Calculations on a neutral vacancy on the F sublattice (site 2 of 3) in barium titanium fluoride BaTiF$_5$ [No. 15] (42-atom simulation cell) with PBEsol yield a net magnetic moment of the simulation cell (spin only) of 7 μB and a maximum atom-resolved spin moment of 1.005 μB. With GW (G0W0@r2SCAN), we obtain for an atomically thin sheet of HRhS$_2$ [No. 31] (1-layer) a theoretical E$_{gap}$ of 1.67 eV.